{"compound": "beta-silicon carbide", "system": "silver substituting for silicon, 3C polytype, charge 0, spin 3/2, about Td symmetry, nucleus: C with 3 Si at 1.85 Å and 1 Ag at 2.14 Å, 2.14 Å from the atom with the most spin, mean of 4 alike", "method": "DD-PBE0 on HSE06 geometries", "isotropic ¹³C hyperfine coupling a [MHz]": 12.7, "axial ¹³C hyperfine coupling b (A∥ = a + 2b) [MHz]": 12.3, "net spin on the atom (in its Voronoi cell) [electrons]": 0.425}
{"compound": "C", "space_group": "Fd-3m", "system": "Mg on C's site next to O on C's site, charge +2, spin 1, about C3v symmetry, nucleus: C with 4 C at 1.49 to 1.55 Å, 1.49 Å from the atom with the most spin, mean of 6 alike", "method": "DD-PBE0 on HSE06 geometries", "isotropic ¹³C hyperfine coupling a [MHz]": -6.15, "axial ¹³C hyperfine coupling b (A∥ = a + 2b) [MHz]": 1.50, "net spin on the atom (in its Voronoi cell) [electrons]": 0.013}
{"compound": "polar orthorhombic hafnium oxide", "space_group": "No. 29", "system": "carbon–tantalum complex (C_{O}–Ta_{Hf}), charge 0, spin 1/2, on the O site with 3 Hf at a mean 2.10 Å, about C1 symmetry, nucleus: C with 1 Ta at 1.96 Å and 2 Hf at 2.23 to 2.24 Å, part of the defect and with the most spin", "method": "PBEsol on HSE06 geometries", "remark": "this charge is never the stable one; the electron may be partly the host's own", "isotropic ¹³C hyperfine coupling a [MHz]": 31.5, "axial ¹³C hyperfine coupling b (A∥ = a + 2b) [MHz]": 48.7, "net spin on the atom (in its Voronoi cell) [electrons]": 0.611}
{"compound": "disilicon dinitride oxide (Si₂N₂O)", "space_group": "No. 36", "system": "carbon–phosphorus complex (C_{N}–P_{Si}), charge -1, spin 1/2, about C1 symmetry, nucleus: C with 1 P at 1.71 Å and 2 Si at 1.77 Å, part of the defect, 1.71 Å from the atom with the most spin", "method": "PBEsol on HSE06 geometries", "remark": "this charge is never the stable one", "isotropic ¹³C hyperfine coupling a [MHz]": 10.3, "axial ¹³C hyperfine coupling b (A∥ = a + 2b) [MHz]": 1.90, "net spin on the atom (in its Voronoi cell) [electrons]": 0.021}
{"compound": "corundum (alumina)", "system": "carbon–yttrium complex (C_{O}–Y_{Al}), charge +1, spin 1/2, about C1 symmetry, nucleus: C with 1 O at 1.54 Å, 3 Al at 1.98 to 2.10 Å and 1 Y at 2.49 Å, part of the defect and with the most spin", "method": "HSE06 hybrid DFT", "remark": "a lower, rearranged state exists", "isotropic ¹³C hyperfine coupling a [MHz]": 73.3, "axial ¹³C hyperfine coupling b (A∥ = a + 2b) [MHz]": 71.1, "net spin on the atom (in its Voronoi cell) [electrons]": 0.700, "net s spin on the atom (in its PAW sphere) [electrons]": 0.024, "net p spin on the atom (in its PAW sphere) [electrons]": 0.381}
{"compound": "α-quartz silica", "system": "carbon–sulfur complex (C_{Si}–S_{O}), charge +1, spin 1/2, about C1 symmetry, nucleus: C with 3 O at 1.28 Å, part of the defect, 2.71 Å from the atom with the most spin", "method": "r2SCAN on HSE06 geometries", "remark": "in a test radical the isotropic part was over 25% off the all-electron value", "isotropic ¹³C hyperfine coupling a [MHz]": -0.03, "axial ¹³C hyperfine coupling b (A∥ = a + 2b) [MHz]": 0.57}
{"compound": "monoclinic zirconia", "space_group": "No. 14", "system": "carbon–silicon complex (C_{O}–Si_{Zr}), charge -1, spin 1/2, on the O site with 4 Zr at a mean 2.21 Å, about C1 symmetry, nucleus: C with 1 Si at 1.86 Å and 3 Zr at 2.35 to 2.57 Å, part of the defect and with the most spin", "method": "PBEsol on HSE06 geometries", "remark": "this charge is never the stable one", "isotropic ¹³C hyperfine coupling a [MHz]": 46.8, "axial ¹³C hyperfine coupling b (A∥ = a + 2b) [MHz]": 54.1, "net spin on the atom (in its Voronoi cell) [electrons]": 0.663}
{"compound": "ordered Hf₀.₅Zr₀.₅O₂", "space_group": "No. 7", "system": "carbon–tantalum complex (C_{O}–Ta_{Hf}), polar orthorhombic phase, Hf and Zr in alternate (001) planes, charge 0, spin 1/2, on the O site with 2 Hf and 1 Zr at a mean 2.11 Å, about C1 symmetry, nucleus: C with 1 Ta at 1.97 Å, 1 Hf at 2.23 Å and 1 Zr at 2.26 Å, part of the defect and with the most spin", "method": "PBEsol on HSE06 geometries", "remark": "this charge is never the stable one", "isotropic ¹³C hyperfine coupling a [MHz]": 31.3, "axial ¹³C hyperfine coupling b (A∥ = a + 2b) [MHz]": 48.4, "net spin on the atom (in its Voronoi cell) [electrons]": 0.609}
{"compound": "monoclinic gallium oxide", "system": "carbon–iron complex (C_{O}–Fe_{Ga}), charge +3, spin 2, on the Ga site with 6 O at a mean 2.00 Å and the O site with 3 Ga at a mean 1.87 Å, about Cs symmetry, nucleus: C with 3 O at 1.29 Å and 1 Fe at 2.49 Å, part of the defect, 2.49 Å from the atom with the most spin", "method": "PBEsol on HSE06 geometries", "isotropic ¹³C hyperfine coupling a [MHz]": -0.87, "axial ¹³C hyperfine coupling b (A∥ = a + 2b) [MHz]": 0.76, "net spin on the atom (in its Voronoi cell) [electrons]": -0.002}
{"compound": "w-aluminum nitride", "system": "carbon–yttrium complex (C_{N}–Y_{Al}), charge 0, spin 1/2, about C3v symmetry, nucleus: C with 3 Al at 1.94 Å and 1 Y at 2.22 Å, part of the defect and with the most spin", "method": "HSE06 hybrid DFT", "isotropic ¹³C hyperfine coupling a [MHz]": 45.6, "axial ¹³C hyperfine coupling b (A∥ = a + 2b) [MHz]": 62.4, "net spin on the atom (in its Voronoi cell) [electrons]": 0.698, "net s spin on the atom (in its PAW sphere) [electrons]": 0.018, "net p spin on the atom (in its PAW sphere) [electrons]": 0.352}
{"compound": "c-boron nitride", "system": "carbon–carbon complex (C_{B}–C_{N}), charge +1, spin 1/2, about Cs symmetry, nucleus: C with 1 C at 1.50 Å and 3 N at 1.51 to 1.52 Å, part of the defect, 1.5 Å from the atom with the most spin", "method": "HSE06 hybrid DFT", "isotropic ¹³C hyperfine coupling a [MHz]": -16.6, "axial ¹³C hyperfine coupling b (A∥ = a + 2b) [MHz]": 0.74, "net spin on the atom (in its Voronoi cell) [electrons]": -0.005, "net s spin on the atom (in its PAW sphere) [electrons]": -0.003, "net p spin on the atom (in its PAW sphere) [electrons]": -0.010}